formula  system  functional  remark  log₁₀ of the forward reaction rate (s⁻¹) including zero-point energy at 125 °C  log₁₀ of the forward reaction rate (s⁻¹) including zero-point energy at 400 °C
a Si dangling bond (backed by two Si and one O) near the interface of SiO2 on Si(001)  1.2 Å into the Si from interface 1, total charge 0, reaction: Si-H → bare Si + H on a nearby anion  r²SCAN + transition-state theory with a kT/h prefactor  one path at one site in one model; the same calculation in HSE06 missed its lab check  -23.8  -8.5